Calculated properties

Crystal	System	Method	Remark	Result
RhCp(CO)2 adsorbed on Rh(211) precovered with 7.9 NH per nm²	surface cell area 1.78 nm²	rev-vdW-DF2	an adsorbate's ring lies on the surface, and has nearly left its metal	shortest Rh(adsorbate)–Rh(surface) bond length 2.62 angstrom; smallest bond length between C of the adsorbate and Rh of the surface 1.97 angstrom; maximum Rh–C bond distance in the adsorbate 2.36 angstrom; Rh–H bond length in the adsorbate 1.87 angstrom; C–H bond length in the adsorbate 1.16 angstrom; r_max(C–C), adsorbate-internal bonds 1.49 angstrom
Ti5Si3 thermal ALD (Ti(CH3CH(CH3)O)4 pulse, then SiH3CH3 pulse) on the Si/Ti-terminated (0001) face of Ti5Si3	doses: 10 Pa for 2 s then 100 Pa for 10 s, with 5 s purges	a mean-field microkinetic model on RPBE//rev-vdW-DF2 (worse than guessing on published processes)	this model missed its lab check; the model has no sink for the precursor's carbon, so any that stays limits growth; saturation is unsure, as dense layers rebuild the surface; no growth of Ti5Si3, with solid SiC favoured; that may be false, as this functional puts deposition too far uphill	net number of Si atoms deposited per unit area per cycle at 300 °C 0.00 atoms/nm²; net number of Ti atoms deposited per unit area per cycle at 300 °C 0.00 atoms/nm²; net number of Si atoms deposited per unit area per cycle at 400 °C 0.00 atoms/nm²; net number of Ti atoms deposited per unit area per cycle at 400 °C 0.00 atoms/nm²